Q: What does DFT (PBEsol) give for Fe$_\text{i}$ diffusion in 4H-carborundum in P6$_3$mc, hexagonal (path: the lowest for long-range travel within one plane, charge 0) (remark: a rival form or path lies close; the supercell may bias an open shell's anisotropy; not checked against measurements)?
A: The lowest principal value of the migration dipole tensor, P$_{saddle}$ − ⟨P$_{ground}$⟩ with the ground state averaged over its orientations (positive when it dilates the lattice) is -2.8 eV, the intermediate principal component of the activation elastic dipole, saddle point minus orientation-averaged ground state (positive if it expands the crystal) is 7.3 eV and the highest principal value of the activation elastic dipole tensor (saddle point minus orientation-averaged ground state, positive for expansion) is 15.7 eV.

Q: What does DFT (r2SCAN) give for copper vacancy (Vac$_\text{Cu}$) diffusion in Cu (copper) in Fm-3m, cubic (path: a nearest-neighbour hop) (remark: the same calculation in PBEsol missed its lab check)?
A: The lowest principal value of the migration dipole tensor, P$_{saddle}$ − ⟨P$_{ground}$⟩ with the ground state averaged over its orientations (positive when it dilates the lattice) is -0.4 eV, the intermediate principal component of the activation elastic dipole, saddle point minus orientation-averaged ground state (positive if it expands the crystal) is 0.0 eV and the highest principal value of the activation elastic dipole tensor (saddle point minus orientation-averaged ground state, positive for expansion) is 5.6 eV.

Task: estimate the DFT (r2SCAN) result for Zr$_\text{i}$ diffusion in monoclinic hafnium dioxide in P2$_1$/c, monoclinic (path: the lowest for long-range travel along one line, charge +2) (remark: a rival form or path lies close; not checked against measurements).
Answer: lowest principal value of the migration dipole tensor, P$_{saddle}$ − ⟨P$_{ground}$⟩ with the ground state averaged over its orientations (positive when it dilates the lattice) 9.6 eV, intermediate principal component of the activation elastic dipole, saddle point minus orientation-averaged ground state (positive if it expands the crystal) 13.8 eV and highest principal value of the activation elastic dipole tensor (saddle point minus orientation-averaged ground state, positive for expansion) 17.0 eV

Task: estimate the DFT (r2SCAN) result for Cu migration by the interstitial mechanism in α-quartz GeO2 in P3121 (path: the lowest for long-range travel along one line, charge +1) (remark: not checked against measurements).
Answer: lowest principal value of the migration dipole tensor, P$_{saddle}$ − ⟨P$_{ground}$⟩ with the ground state averaged over its orientations (positive when it dilates the lattice) -1.4 eV, intermediate principal component of the activation elastic dipole, saddle point minus orientation-averaged ground state (positive if it expands the crystal) 0.1 eV and highest principal value of the activation elastic dipole tensor (saddle point minus orientation-averaged ground state, positive for expansion) 2.1 eV

Q: What does DFT (r2SCAN) give for In migration by the vacancy mechanism in BN in F-43m (path: the lowest for long-range travel, on B's site, paired with a vacancy of B, charge -3) (remark: a rival form or path lies close; not checked against measurements)?
A: The lowest principal value of the migration dipole tensor, P$_{saddle}$ − ⟨P$_{ground}$⟩ with the ground state averaged over its orientations (positive when it dilates the lattice) is -11.9 eV, the intermediate principal component of the activation elastic dipole, saddle point minus orientation-averaged ground state (positive if it expands the crystal) is -2.7 eV and the highest principal value of the activation elastic dipole tensor (saddle point minus orientation-averaged ground state, positive for expansion) is 17.5 eV.

Task: estimate the DFT (PBEsol) result for vacancy-mediated palladium diffusion on the ruthenium sublattice in hcp ruthenium metal in P6$_3$/mmc, hexagonal (path: the lowest for long-range travel) (remark: a rival form or path lies close; this method missed its lab check).
Answer: lowest principal value of the migration dipole tensor, P$_{saddle}$ − ⟨P$_{ground}$⟩ with the ground state averaged over its orientations (positive when it dilates the lattice) 0.8 eV, intermediate principal component of the activation elastic dipole, saddle point minus orientation-averaged ground state (positive if it expands the crystal) 1.3 eV and highest principal value of the activation elastic dipole tensor (saddle point minus orientation-averaged ground state, positive for expansion) 13.9 eV

Task: estimate the DFT (PBEsol) result for B$_\text{i}$ diffusion in C54-titanium disilicide (path: the lowest for long-range travel along one line) (remark: not checked against measurements).
Answer: lowest principal value of the migration dipole tensor, P$_{saddle}$ − ⟨P$_{ground}$⟩ with the ground state averaged over its orientations (positive when it dilates the lattice) -0.6 eV, intermediate principal component of the activation elastic dipole, saddle point minus orientation-averaged ground state (positive if it expands the crystal) 4.1 eV and highest principal value of the activation elastic dipole tensor (saddle point minus orientation-averaged ground state, positive for expansion) 8.5 eV

Q: What does DFT (r2SCAN) give for Ge$_\text{i}$ diffusion in zinc-blende indium(III) phosphide (path: the lowest for long-range travel, charge +2) (remark: this method missed its lab check)?
A: The lowest principal value of the migration dipole tensor, P$_{saddle}$ − ⟨P$_{ground}$⟩ with the ground state averaged over its orientations (positive when it dilates the lattice) is -3.4 eV, the intermediate principal component of the activation elastic dipole, saddle point minus orientation-averaged ground state (positive if it expands the crystal) is 3.8 eV and the highest principal value of the activation elastic dipole tensor (saddle point minus orientation-averaged ground state, positive for expansion) is 3.8 eV.

Q: What does DFT (r2SCAN) give for Au migration by the interstitial mechanism in β-Ga2O3 in C2/m (path: the lowest for long-range travel along one line, charge +1) (remark: not checked against measurements)?
A: The lowest principal value of the migration dipole tensor, P$_{saddle}$ − ⟨P$_{ground}$⟩ with the ground state averaged over its orientations (positive when it dilates the lattice) is -3.0 eV, the intermediate principal component of the activation elastic dipole, saddle point minus orientation-averaged ground state (positive if it expands the crystal) is -0.3 eV and the highest principal value of the activation elastic dipole tensor (saddle point minus orientation-averaged ground state, positive for expansion) is 3.7 eV.

Q: What does DFT (PBEsol) give for H$_\text{i}$ diffusion in elemental silicon-I (path: the lowest for long-range travel, charge +1) (remark: the same calculation in r2SCAN missed its lab check)?
A: The lowest principal value of the migration dipole tensor, P$_{saddle}$ − ⟨P$_{ground}$⟩ with the ground state averaged over its orientations (positive when it dilates the lattice) is -4.0 eV, the intermediate principal component of the activation elastic dipole, saddle point minus orientation-averaged ground state (positive if it expands the crystal) is -3.8 eV and the highest principal value of the activation elastic dipole tensor (saddle point minus orientation-averaged ground state, positive for expansion) is -2.0 eV.

Q: What does DFT (PBEsol) give for F migration by the interstitial mechanism in wurtzite GaN in P63mc (path: the lowest for long-range travel along one line, charge -1) (remark: a rival form or path lies close; not checked against measurements)?
A: The lowest principal value of the migration dipole tensor, P$_{saddle}$ − ⟨P$_{ground}$⟩ with the ground state averaged over its orientations (positive when it dilates the lattice) is -9.0 eV, the intermediate principal component of the activation elastic dipole, saddle point minus orientation-averaged ground state (positive if it expands the crystal) is 9.0 eV and the highest principal value of the activation elastic dipole tensor (saddle point minus orientation-averaged ground state, positive for expansion) is 9.0 eV.

Task: estimate the DFT (r2SCAN) result for Ga migration by the vacancy mechanism in wurtzite AlN in P63mc (path: the lowest for long-range travel within one plane, on Al's site, paired with a vacancy of Al, charge -3) (remark: a rival form or path lies close; not checked against measurements).
Answer: lowest principal value of the migration dipole tensor, P$_{saddle}$ − ⟨P$_{ground}$⟩ with the ground state averaged over its orientations (positive when it dilates the lattice) -13.9 eV, intermediate principal component of the activation elastic dipole, saddle point minus orientation-averaged ground state (positive if it expands the crystal) -1.7 eV and highest principal value of the activation elastic dipole tensor (saddle point minus orientation-averaged ground state, positive for expansion) 4.5 eV

Task: estimate the DFT (PBEsol) result for B migration by the interstitial mechanism in rock-salt TaC in Fm-3m (path: the lowest for long-range travel) (remark: a rival form or path lies close; not checked against measurements).
Answer: lowest principal value of the migration dipole tensor, P$_{saddle}$ − ⟨P$_{ground}$⟩ with the ground state averaged over its orientations (positive when it dilates the lattice) -5.3 eV, intermediate principal component of the activation elastic dipole, saddle point minus orientation-averaged ground state (positive if it expands the crystal) -1.1 eV and highest principal value of the activation elastic dipole tensor (saddle point minus orientation-averaged ground state, positive for expansion) 23.5 eV

Q: What does DFT (r2SCAN) give for La$_\text{i}$ diffusion in beta-trisilicon tetranitride (path: the lowest for long-range travel along one line, charge +3) (remark: not checked against measurements)?
A: The lowest principal value of the migration dipole tensor, P$_{saddle}$ − ⟨P$_{ground}$⟩ with the ground state averaged over its orientations (positive when it dilates the lattice) is -2.4 eV, the intermediate principal component of the activation elastic dipole, saddle point minus orientation-averaged ground state (positive if it expands the crystal) is 0.5 eV and the highest principal value of the activation elastic dipole tensor (saddle point minus orientation-averaged ground state, positive for expansion) is 0.5 eV.

Task: estimate the hybrid DFT (HSE06) result for Cl migration by the vacancy mechanism in monoclinic ZrO2 in P21/c (path: the lowest for long-range travel within one plane, on O's site, paired with a vacancy of O, charge +1) (remark: a rival form or path lies close; not checked against measurements).
Answer: lowest principal value of the migration dipole tensor, P$_{saddle}$ − ⟨P$_{ground}$⟩ with the ground state averaged over its orientations (positive when it dilates the lattice) -12.0 eV, intermediate principal component of the activation elastic dipole, saddle point minus orientation-averaged ground state (positive if it expands the crystal) 4.3 eV and highest principal value of the activation elastic dipole tensor (saddle point minus orientation-averaged ground state, positive for expansion) 15.5 eV

Q: What does DFT (PBEsol) give for Mn migration by the interstitial mechanism in bixbyite In2O3 in Ia-3 (path: the lowest for long-range travel, charge +3) (remark: depends on the cell's size; a rival form or path lies close; the supercell may bias an open shell's anisotropy; not checked against measurements)?
A: The lowest principal value of the migration dipole tensor, P$_{saddle}$ − ⟨P$_{ground}$⟩ with the ground state averaged over its orientations (positive when it dilates the lattice) is 3.8 eV, the intermediate principal component of the activation elastic dipole, saddle point minus orientation-averaged ground state (positive if it expands the crystal) is 6.0 eV and the highest principal value of the activation elastic dipole tensor (saddle point minus orientation-averaged ground state, positive for expansion) is 6.0 eV.

Task: estimate the DFT (r2SCAN) result for vacancy-mediated gallium diffusion on the titanium sublattice in alpha-titanium (path: the lowest for long-range travel within one plane) (remark: a rival form or path lies close; the same calculation in PBEsol missed its lab check).
Answer: lowest principal value of the migration dipole tensor, P$_{saddle}$ − ⟨P$_{ground}$⟩ with the ground state averaged over its orientations (positive when it dilates the lattice) -3.3 eV, intermediate principal component of the activation elastic dipole, saddle point minus orientation-averaged ground state (positive if it expands the crystal) -2.6 eV and highest principal value of the activation elastic dipole tensor (saddle point minus orientation-averaged ground state, positive for expansion) 9.1 eV

Task: estimate the DFT (r2SCAN) result for P migration by the interstitial mechanism in Si2N2O in Cmc21 (path: the lowest for long-range travel along one line, charge -1) (remark: not checked against measurements).
Answer: lowest principal value of the migration dipole tensor, P$_{saddle}$ − ⟨P$_{ground}$⟩ with the ground state averaged over its orientations (positive when it dilates the lattice) -7.9 eV, intermediate principal component of the activation elastic dipole, saddle point minus orientation-averaged ground state (positive if it expands the crystal) -5.3 eV and highest principal value of the activation elastic dipole tensor (saddle point minus orientation-averaged ground state, positive for expansion) 0.0 eV

Q: What does DFT (r2SCAN) give for H$_\text{i}$ diffusion in theta-aluminium oxide in C2/m, monoclinic (path: the lowest for long-range travel along one line, charge +1) (remark: not checked against measurements)?
A: The lowest principal value of the migration dipole tensor, P$_{saddle}$ − ⟨P$_{ground}$⟩ with the ground state averaged over its orientations (positive when it dilates the lattice) is -6.6 eV, the intermediate principal component of the activation elastic dipole, saddle point minus orientation-averaged ground state (positive if it expands the crystal) is -0.6 eV and the highest principal value of the activation elastic dipole tensor (saddle point minus orientation-averaged ground state, positive for expansion) is 0.8 eV.

Task: estimate the DFT (PBEsol) result for C$_\text{i}$ diffusion in bcc molybdenum (path: the lowest for long-range travel) (remark: this method missed its lab check).
Answer: lowest principal value of the migration dipole tensor, P$_{saddle}$ − ⟨P$_{ground}$⟩ with the ground state averaged over its orientations (positive when it dilates the lattice) -7.7 eV, intermediate principal component of the activation elastic dipole, saddle point minus orientation-averaged ground state (positive if it expands the crystal) 6.3 eV and highest principal value of the activation elastic dipole tensor (saddle point minus orientation-averaged ground state, positive for expansion) 6.3 eV

Task: estimate the DFT (r2SCAN) result for Si$_\text{i}$ diffusion in C (carbon) in Fd-3m, cubic (path: the lowest for long-range travel, charge 0) (remark: a change of spin could lower the barrier; this method missed its lab check).
Answer: lowest principal value of the migration dipole tensor, P$_{saddle}$ − ⟨P$_{ground}$⟩ with the ground state averaged over its orientations (positive when it dilates the lattice) -41.2 eV, intermediate principal component of the activation elastic dipole, saddle point minus orientation-averaged ground state (positive if it expands the crystal) 4.1 eV and highest principal value of the activation elastic dipole tensor (saddle point minus orientation-averaged ground state, positive for expansion) 23.2 eV

Q: What does DFT (r2SCAN) give for C$_\text{i}$ diffusion in Ta (tantalum metal) in Im-3m, cubic (path: the lowest for long-range travel) (remark: the same calculation in PBEsol missed its lab check)?
A: The lowest principal value of the migration dipole tensor, P$_{saddle}$ − ⟨P$_{ground}$⟩ with the ground state averaged over its orientations (positive when it dilates the lattice) is -4.1 eV, the intermediate principal component of the activation elastic dipole, saddle point minus orientation-averaged ground state (positive if it expands the crystal) is 3.9 eV and the highest principal value of the activation elastic dipole tensor (saddle point minus orientation-averaged ground state, positive for expansion) is 3.9 eV.

Task: estimate the DFT (r2SCAN) result for vacancy-mediated zinc diffusion on the niobium sublattice in body-centered cubic niobium metal (path: the lowest for long-range travel) (remark: an unconfirmed saddle; the same calculation in PBEsol missed its lab check).
Answer: lowest principal value of the migration dipole tensor, P$_{saddle}$ − ⟨P$_{ground}$⟩ with the ground state averaged over its orientations (positive when it dilates the lattice) -2.6 eV, intermediate principal component of the activation elastic dipole, saddle point minus orientation-averaged ground state (positive if it expands the crystal) 4.6 eV and highest principal value of the activation elastic dipole tensor (saddle point minus orientation-averaged ground state, positive for expansion) 4.6 eV

Q: What does DFT (r2SCAN) give for vacancy-mediated germanium diffusion on the rhodium sublattice in fcc metallic rhodium (path: the lowest for long-range travel) (remark: the same calculation in PBEsol missed its lab check)?
A: The lowest principal value of the migration dipole tensor, P$_{saddle}$ − ⟨P$_{ground}$⟩ with the ground state averaged over its orientations (positive when it dilates the lattice) is 0.6 eV, the intermediate principal component of the activation elastic dipole, saddle point minus orientation-averaged ground state (positive if it expands the crystal) is 1.8 eV and the highest principal value of the activation elastic dipole tensor (saddle point minus orientation-averaged ground state, positive for expansion) is 11.1 eV.

Q: What does hybrid DFT (HSE06) give for C$_\text{i}$ diffusion in zinc-blende gallium(III) phosphide in F-43m, cubic (path: the lowest for long-range travel, charge 0) (remark: not checked against measurements)?
A: The lowest principal value of the migration dipole tensor, P$_{saddle}$ − ⟨P$_{ground}$⟩ with the ground state averaged over its orientations (positive when it dilates the lattice) is -7.5 eV, the intermediate principal component of the activation elastic dipole, saddle point minus orientation-averaged ground state (positive if it expands the crystal) is 0.2 eV and the highest principal value of the activation elastic dipole tensor (saddle point minus orientation-averaged ground state, positive for expansion) is 6.9 eV.

Q: What does DFT (r2SCAN) give for C$_\text{i}$ diffusion in zinc-blende SiGe (an ordered alloy, path: the lowest for long-range travel, charge 0) (remark: not checked against measurements)?
A: The lowest principal value of the migration dipole tensor, P$_{saddle}$ − ⟨P$_{ground}$⟩ with the ground state averaged over its orientations (positive when it dilates the lattice) is -10.3 eV, the intermediate principal component of the activation elastic dipole, saddle point minus orientation-averaged ground state (positive if it expands the crystal) is -0.4 eV and the highest principal value of the activation elastic dipole tensor (saddle point minus orientation-averaged ground state, positive for expansion) is 6.0 eV.

Q: What does DFT (PBEsol) give for vacancy-mediated phosphorus diffusion on the arsenic sublattice in zinc-blende gallium(III) arsenide in F-43m, cubic (path: the lowest for long-range travel, charge -1) (remark: the same calculation in r2SCAN missed its lab check)?
A: The lowest principal value of the migration dipole tensor, P$_{saddle}$ − ⟨P$_{ground}$⟩ with the ground state averaged over its orientations (positive when it dilates the lattice) is -5.2 eV, the intermediate principal component of the activation elastic dipole, saddle point minus orientation-averaged ground state (positive if it expands the crystal) is 4.4 eV and the highest principal value of the activation elastic dipole tensor (saddle point minus orientation-averaged ground state, positive for expansion) is 12.4 eV.

Task: estimate the DFT (PBEsol) result for vacancy-mediated zinc diffusion on the aluminum sublattice in Al (aluminium) in Fm-3m, cubic (path: the lowest for long-range travel) (remark: a rival form or path lies close; this method missed its lab check).
Answer: lowest principal value of the migration dipole tensor, P$_{saddle}$ − ⟨P$_{ground}$⟩ with the ground state averaged over its orientations (positive when it dilates the lattice) -0.4 eV, intermediate principal component of the activation elastic dipole, saddle point minus orientation-averaged ground state (positive if it expands the crystal) 0.5 eV and highest principal value of the activation elastic dipole tensor (saddle point minus orientation-averaged ground state, positive for expansion) 4.2 eV

Task: estimate the DFT (r2SCAN) result for C$_\text{i}$ diffusion in MgO (magnesia) in Fm-3m, cubic (path: the lowest for long-range travel, charge +4) (remark: not checked against measurements).
Answer: lowest principal value of the migration dipole tensor, P$_{saddle}$ − ⟨P$_{ground}$⟩ with the ground state averaged over its orientations (positive when it dilates the lattice) -8.8 eV, intermediate principal component of the activation elastic dipole, saddle point minus orientation-averaged ground state (positive if it expands the crystal) 5.3 eV and highest principal value of the activation elastic dipole tensor (saddle point minus orientation-averaged ground state, positive for expansion) 19.1 eV

Q: What does DFT (PBEsol) give for Ga$_\text{i}$ diffusion in A-lanthanum(III) oxide (path: the lowest for long-range travel within one plane, charge +1) (remark: a rival form or path lies close; not checked against measurements)?
A: The lowest principal value of the migration dipole tensor, P$_{saddle}$ − ⟨P$_{ground}$⟩ with the ground state averaged over its orientations (positive when it dilates the lattice) is 4.0 eV, the intermediate principal component of the activation elastic dipole, saddle point minus orientation-averaged ground state (positive if it expands the crystal) is 10.6 eV and the highest principal value of the activation elastic dipole tensor (saddle point minus orientation-averaged ground state, positive for expansion) is 19.7 eV.

Task: estimate the hybrid DFT (HSE06) result for Pt migration by the interstitial mechanism in diamond-cubic Ge in Fd-3m (path: the lowest for long-range travel, charge 0) (remark: the same calculation in r2SCAN missed its lab check).
Answer: lowest principal value of the migration dipole tensor, P$_{saddle}$ − ⟨P$_{ground}$⟩ with the ground state averaged over its orientations (positive when it dilates the lattice) -3.6 eV, intermediate principal component of the activation elastic dipole, saddle point minus orientation-averaged ground state (positive if it expands the crystal) -1.0 eV and highest principal value of the activation elastic dipole tensor (saddle point minus orientation-averaged ground state, positive for expansion) 1.2 eV

Q: What does DFT (PBEsol) give for Br$_\text{i}$ diffusion in InGaZnO$_4$ (indium gallium zinc oxide) in P2/m, monoclinic (with its cations ordered, path: the lowest for long-range travel along one line, charge +1) (remark: a rival form or path lies close; not checked against measurements)?
A: The lowest principal value of the migration dipole tensor, P$_{saddle}$ − ⟨P$_{ground}$⟩ with the ground state averaged over its orientations (positive when it dilates the lattice) is -15.1 eV, the intermediate principal component of the activation elastic dipole, saddle point minus orientation-averaged ground state (positive if it expands the crystal) is -2.2 eV and the highest principal value of the activation elastic dipole tensor (saddle point minus orientation-averaged ground state, positive for expansion) is 5.0 eV.